Computed values

| compound | case | method | remark | result |
|---|---|---|---|---|
| elementary step 1,3-cyclohexadiene* → cyclo[CH₂CHCHCHCHCH]* + H* over Ru(101̄5) | chd: 1,3-cyclohexadiene | harmonic transition-state theory on r2SCAN+rVV10//rev-vdW-DF2 | the same calculation in rev-vdW-DF2 missed its lab check on barriers | log10 of the forward rate coefficient in s⁻¹ at 200 °C 11.4; log10 of the forward rate coefficient in s⁻¹ at 300 °C 11.6; log10 of the forward rate coefficient in s⁻¹ at 400 °C 11.8; lg(k_rev/s⁻¹) at 300 °C, site-normalised, unit coverages 6.1; log10 of the reaction probability per incident gas molecule at 300 °C 0.0 |
| the reaction CH3C(O)CHC(CH2)O* → CH3CCHC(CH2)O* + O* on Mo(321) | - | harmonic transition-state theory on RPBE//rev-vdW-DF2 | - | log10 of the forward rate coefficient in s⁻¹ at 200 °C 1.2; log10 of the forward rate coefficient in s⁻¹ at 300 °C 3.2; log10 of the forward rate coefficient in s⁻¹ at 400 °C 4.7; lg(k_rev/s⁻¹) at 300 °C, site-normalised, unit coverages -8.1 |